Simulation summary

Task: estimate the PET-MAD-S 1.6 (machine-learned potential) result for trigonal WCs4SO6 (space group P3, #143).
Answer: lowest zone-centre optic mode frequency (negative when imaginary) 10.25 cm⁻¹